Simulation summary

compound & symmetry & case & theory & remark & result \\
\hline
yttrium aluminum gallium nitride (Y$_4$AlGaN$_6$) & P$\bar{3}$m1 & 1/1 superlattice & PBEsol & doubtful: it includes the strain energy of another functional's geometry & heat of formation -1.38 eV atom⁻¹ \\
AgCu3Ni2AlSn & Pmm2 & 2 + 2 superlattice & r2SCAN+rVV10 & - & density of states within about 0.4 eV of the Fermi energy 0.433 states/eV per atom \\
Ta2CN & Pmm2 & - & MACE-MPA-0 (machine-learned potential) & - & heat of formation -0.68 eV atom⁻¹ \\
Sc-Ta-Au-Ag compound Sc$_2$Ta$_2$AuAg & Cm & - & PBE & - & density of states within about 0.4 eV of the Fermi energy 0.683 states/eV per atom \\